Calculations on CHfSeZr (space group P-6m2) with WC yield a near-Fermi-level density of states (DOS, window half-width ≈ 0.2 eV) of 0.188 states/eV per atom. With r²SCAN, we obtain for AlHS (space group P-6m2) a near-Fermi-level density of states (DOS, window half-width ≈ 0.2 eV) of 0.131 states/eV per atom. With SCAN, we obtain for AuPbBi (space group F-43m) a near-Fermi-level density of states (DOS, window half-width ≈ 0.2 eV) of 0.355 states/eV per atom and an average Fermi velocity of 8.034 10⁵ m/s. Calculations on MgAl (space group Cmcm) with MS0 (remark: doubtful: it relaxed to a cell whose proportions differ from the given one's by over 8%) yield a near-Fermi-level density of states (DOS, window half-width ≈ 0.2 eV) of 0.368 states/eV per atom and an average Fermi velocity of 10.21 10⁵ m/s. Calculations on Ca3Cu2Mg (space group P4/mmm) (under biaxial strain of +0.5% in the (100) plane) with BEEF-vdW yield a near-Fermi-level density of states (DOS, window half-width ≈ 0.2 eV) of 0.860 states/eV per atom, a strain energy of 0.142 meV/atom and a mean in-plane stress σ_∥ (positive = tensile) of 0.251 GPa. With LDA, we obtain for BaCa2CuSr (space group P4/mmm) a near-Fermi-level density of states (DOS, window half-width ≈ 0.2 eV) of 1.028 states/eV per atom. Calculations on NbCdGa2 (space group P4/mmm) with r²SCAN yield a near-Fermi-level density of states (DOS, window half-width ≈ 0.2 eV) of 0.564 states/eV per atom and an average Fermi velocity of 4.756 10⁵ m/s. With WC, we obtain for CaHO2V (space group P4/mmm) (remark: not the ground state; doubtful) a near-Fermi-level density of states (DOS, window half-width ≈ 0.2 eV) of 0.407 states/eV per atom.